SnGeSi(100) surface [No. 44], 8.2 Å layer with hydrogen surface passivation by DFT (r2SCAN) → electron affinity 3.47 eV
β-trisilicon tetranitride(0001) surface, d_slab = 4.4 Å by HSE06@PBE → electron affinity 4.06 eV; vs expt.: Si3N4 (amorphous): electron affinity 2.1 eV
InGaN2(010) surface [No. 26], d_slab = 5.8 Å by DFT (PBEsol) → electron affinity 4.31 eV
In2TeSe [R3m], sheet, 1 layer by r2SCAN+D3(BJ) (remark: doubtful) → electron affinity 4.32 eV
InGaSTe [Pmn21], (100) surface, 6.1 Å film by DFT-LDA → electron affinity 4.95 eV
rutile germanium(IV) oxide(001) surface [No. 136], d_slab = 5.8 Å by DFT (PBE) → electron affinity 5.83 eV
SnGe [F-43m], (110) surface, 4.3 Å film, hydrogen-capped by DFT (r2SCAN) → electron affinity 3.22 eV
CdHgSTe(11-20) surface [No. 156], d_slab = 8.7 Å by LAK → electron affinity 4.24 eV
θ-aluminum(III) oxide(100) surface [No. 12], d_slab = 17.4 Å by PBE0@PBE → electron affinity 1.83 eV; vs expt.: Al2O3 (phase not stated): electron affinity 1.92 eV
GaAlO3 [R3c], (11-20) surface, 4.9 Å film by PBE+D3(BJ) → electron affinity 4.56 eV
BN [P-6m2], sheet, 1 layer by hybrid DFT (HSE06) → electron affinity 1.00 eV; vs expt.: BN (cubic, F-43m): electron affinity -0.3 eV
Ti2N2O(110) surface [No. 36], d_slab = 20.8 Å by DFT (PBE) (remark: doubtful: the cells may differ in a second way, such as a distortion that only some of them made, so their differences needn't come from the stated change) → electron affinity 2.91 eV
KAlF4 (potassium aluminium tetrafluoride) [No. 119], (100) surface, d_slab = 11.0 Å by DFT (PBE) → electron affinity 2.74 eV
NbSe2Br2, Hf on the Nb site (Hf_Nb) in a sheet, 1/6 substitution by HSE06@PBE → electron affinity 3.77 eV
BaSrF4(11-20) surface [No. 166], d_slab = 6.4 Å by revTPSS → electron affinity 0.74 eV
WMoO6 [No. 31], sheet, layer number N = 1 by DFT-LDA (remark: doubtful) → electron affinity 7.82 eV